{"compound": "slab model of the tetragonal ZrO2 (112) surface (P42/nmc, free-standing, 8 cation layers)", "system": "hkl in the 3.6 × 3.6 × 5.2 Å cell setting, 2 H2O/37 Å² adsorbed on each face", "method": "r²SCAN+rVV10", "remark": "this method missed its lab check; the bare film is only metastable; it may have no barrier to the lower form; only metastable", "energy change from the bare film (per H2O taken up, negative if favorable) [eV]": -1.942}